optB88-vdW run on ordered W0.5Mo0.5Se0.75Te1.25 (P3m1) finished: me* = 0.47 m_e
PBEsol run on ordered Ba0.5Sr0.5TiO3 (P4/mmm), at the lattice parameters of BaSrHf2O6 finished: me* = 0.64 m_e
PBEsol run on K2TaSbO6 (P4/mmm), +3% uniaxial strain along [110], other dimensions held (remark: doubtful: the gap is so narrow that the bands may be inverted) finished: me* = 0.21 m_e
PBE run on CsCdF2I (Pmmm) finished: me* = 0.37 m_e
AM05 run on TaSbO5 (Pm) finished: me* = 0.48 m_e
PBEsol run on LaYAl2O6 (Imm2) finished: me* = 0.79 m_e
PBE run on KScZr2O6 (P4/mmm) (remark: doubtful) finished: me* = 0.89 m_e
PBEsol run on zinc indium selenide (Aem2), +1.2% equibiaxial strain in (001) finished: me* = 0.10 m_e
MS2 run on GeSi5N8 (Pm), -3% biaxial strain in the (010) plane, other dimensions held finished: me* = 0.49 m_e
vdW-DF-C09 run on ordered InSe0.5S0.5 (P-6m2), -2% equibiaxial strain in (0001) finished: me* = 0.11 m_e
LDA run on HfZr2O6 (Immm) finished: me* = 0.76 m_e
PBE run on Mg2TiGeO6 (R3), at the lattice parameters of Mg2SnGeO6 finished: me* = 1.24 m_e